Simulation summary

When ZnBe3Po4 (I-42m) is calculated with r2SCAN, the electronic permittivity is 8.99, the lowest optical vibration at Γ is 59 cm⁻¹, the highest vibration at Γ, with the longitudinal shift is 469 cm⁻¹ and the polar coupling factor 1/ε∞ − 1/ε0 is 0.0196.
We ran r2SCAN on Mg6SbPN2 (I-42m) and found that its electronic permittivity is 8.87, its lowest optical vibration at Γ is 29 cm⁻¹, its highest vibration at Γ, with the longitudinal shift is 583 cm⁻¹ and its mean frequency of the polar vibrations is 41 cm⁻¹.
When CdCuKS2 (I-4m2) is calculated with r2SCAN, the electronic permittivity is 5.05, the lowest optical vibration is -30 cm⁻¹ and the highest vibration at Γ, with the longitudinal shift is 285 cm⁻¹.
When KBrF2 (R-3m) is calculated with HSE06, the electronic permittivity is 2.06, the lowest optical vibration at Γ is 96 cm⁻¹ and the highest vibration at Γ, with the longitudinal shift is 522 cm⁻¹.
When ScKS2 (R-3m) is calculated with r2SCAN, the electronic permittivity is 5.11, the lowest optical vibration at Γ is 118 cm⁻¹ and the highest vibration at Γ, with the longitudinal shift is 375 cm⁻¹.
When TaMg2N3 (Immm) is calculated with r2SCAN, the electronic permittivity is 8.46, the lowest optical vibration at Γ is -211 cm⁻¹ and the highest vibration at Γ, with the longitudinal shift is 752 cm⁻¹.
We ran HSE06 on ScTlO2 (R-3m) and found that its electronic permittivity is 7.51, its lowest optical vibration at Γ is -37 cm⁻¹ and its highest vibration at Γ, with the longitudinal shift is 593 cm⁻¹.
When ScLiRb2F6 (Fm-3m) is calculated with r2SCAN, the electronic permittivity is 2.23, the lowest optical vibration at Γ is 103 cm⁻¹, the highest vibration at Γ, with the longitudinal shift is 539 cm⁻¹ and the mean frequency of the polar vibrations is 171 cm⁻¹.
We ran r2SCAN on CaTaO4H (Pc) and found that its electronic permittivity is 3.98, its lowest optical vibration at Γ is 108 cm⁻¹, its highest vibration at Γ, with the longitudinal shift is 3361 cm⁻¹ and its mean frequency of the polar vibrations is 155 cm⁻¹.
When GaCs2F5 (P4/mmm) is calculated with r2SCAN, the electronic permittivity is 2.04, the lowest optical vibration at Γ is 55 cm⁻¹ and the highest vibration at Γ, with the longitudinal shift is 541 cm⁻¹.
When ZnHgTe2 (R3m) is calculated with r2SCAN, the electronic permittivity is 10.65.
We ran r2SCAN on ScSF (C2/m) and found that its electronic permittivity is 4.86.